Computed values

compound  system  theory  remark  result
bare Cu(111)  reaction Ru(EtCp)2 → C14H17Ru* + H* (by C-H scission; Ru(EtCp)2 = bis(ethylcyclopentadienyl)ruthenium) at a full inhibitor layer of 1-hexyne (bound by BuCCH → C6H9* + ½ H2; 6.1 per nm²), 1.48 nm² cell, gas at 10 Pa  transition-state theory on optB88-vdW//r2SCAN+rVV10  not checked against measurements; a surface atom is drawn up, over an unknown barrier; from a constrained structure, not a true saddle; with estimated vibrations  Arrhenius activation energy of the reaction from the adsorbed state at 250 °C 4.23 eV; log10 of the first-order rate constant for reaction of the adsorbed species, in s⁻¹, at 250 °C -26.9; log10 γ (γ = reaction probability per collision) at 250 °C -40.8
dried a-SiO2 with strained, exposed Si sites and 1.4 free OH/nm²  reaction BCl3 → BCl2* + Cl*, 1.45 nm² supercell, gas pressure 10 Pa  transition-state theory on rev-vdW-DF2//r2SCAN+rVV10  this method missed its lab check on sticking probabilities; one patch of a glass that a learned potential made; the slab has a lower form  Arrhenius activation energy of the reaction from the adsorbed state at 250 °C 0.28 eV; log10 of the first-order rate constant for reaction of the adsorbed species, in s⁻¹, at 250 °C 10.3; common logarithm of the rate coefficient for the reverse process (per second) at 250 °C -1.3; log10 of the forward rate per site in s⁻¹ at 250 °C, ignoring the reverse reaction 1.2
bare (110) face of tungsten  reaction Hf(NMe2)4 → C8H23HfN4* + H* (by C-H scission; Hf(NMe2)4 = tetrakis(dimethylamido)hafnium) at a full inhibitor layer of 1,2,4-triazole (bound by triazole → C2H3N3*; 2.7 per nm²), less one molecule per cell,, 1.48 nm² supercell, gas pressure 10 Pa  transition-state theory on rev-vdW-DF2//r2SCAN+rVV10  not checked against measurements; with estimated vibrations  Arrhenius activation energy of the reaction from the adsorbed state at 250 °C 0.82 eV; log10 of the first-order rate constant for reaction of the adsorbed species, in s⁻¹, at 250 °C 5.2; common logarithm of the rate coefficient for the reverse process (per second) at 250 °C -0.2; log10 γ (γ = reaction probability per collision) at 250 °C -1.9
amorphous Si3N4 with 4.3 NH2 and 4.3 NH per nm²  reaction MoF6 → MoF5* + F* at a full inhibitor layer of acetic acid (bound by AcOH + NH2* → C2H3O2* + NH3; 4.3 per nm²), less one molecule per cell,, 1.16 nm² cell, gas at 10 Pa  transition-state theory on HSE06-D3(BJ)//r2SCAN+rVV10  not checked against measurements; its edge-sharing tetrahedra may be unusually reactive; one patch of a glass that a learned potential made; the slab has a lower form; with estimated vibrations  Arrhenius activation energy of the reaction from the adsorbed state at 400 °C 0.60 eV; log10 of the first-order rate constant for reaction of the adsorbed species, in s⁻¹, at 400 °C 8.2; common logarithm of the rate coefficient for the reverse process (per second) at 400 °C 5.3; log10 of the forward rate per site in s⁻¹ at 400 °C, ignoring the reverse reaction 0.1
bare (0001) face of ruthenium  reaction Ru(EtCp)(dmpd) → C14H19Ru* + H* (by C-H scission; Ru(EtCp)(dmpd) = (2,4-dimethylpentadienyl)(ethylcyclopentadienyl)ruthenium) at a full inhibitor layer of butanethiol (bound by BuSH → C4H9S* + ½ H2; 5.7 per nm²), 1.57 nm² supercell, gas pressure 10 Pa  transition-state theory on r2SCAN+rVV10  not checked against measurements; a surface atom is drawn up, over an unknown barrier; from a constrained structure, not a true saddle; with estimated vibrations  Arrhenius activation energy of the reaction from the adsorbed state at 250 °C 5.04 eV; lg(A/s⁻¹) for the forward reaction of the adsorbed reactant, T = 250 °C 14.0; log10 of the first-order rate constant for reaction of the adsorbed species, in s⁻¹, at 250 °C -34.6; log10 γ (γ = reaction probability per collision) at 250 °C -49.4
amorphous Al2O3 surface bearing 7.2 OH groups per nm²  reaction PH2(tBu) → C4H10P* + H* (by P-H scission, with the H going to the surface's O; PH2(tBu) = (tert-butyl)phosphine), 1.11 nm² supercell, gas pressure 10 Pa  transition-state theory on optB88-vdW//r2SCAN+rVV10  r2SCAN+rVV10 missed its lab check on sticking probabilities; a lower path may exist; one patch of a glass that a learned potential made; the slab has a lower form  Arrhenius activation energy of the reaction from the adsorbed state at 250 °C 1.70 eV; log10 of the first-order rate constant for reaction of the adsorbed species, in s⁻¹, at 250 °C -3.3; common logarithm of the rate coefficient for the reverse process (per second) at 250 °C 8.4; log10 of the forward rate per site in s⁻¹ at 250 °C, ignoring the reverse reaction -7.4
clean TiN(100)  reaction MoCl5 → MoCl4* + Cl* at a full inhibitor layer of ethanol (bound by EtOH → C2H5O* + ½ H2; 6.7 per nm²), 1.78 nm² supercell, gas pressure 10 Pa  transition-state theory on r2SCAN+rVV10  not checked against measurements; an unconfirmed saddle; each molecule is taken to wait as the bound ion; the adsorbed precursor is ionized, so this holds only at about one per cell; with estimated vibrations  Arrhenius activation energy of the reaction from the adsorbed state at 400 °C 0.66 eV; lg(A/s⁻¹) for the forward reaction of the adsorbed reactant, T = 400 °C 10.8; log10 of the first-order rate constant for reaction of the adsorbed species, in s⁻¹, at 400 °C 5.9; log10 of the forward rate per site in s⁻¹ at 400 °C, ignoring the reverse reaction 3.6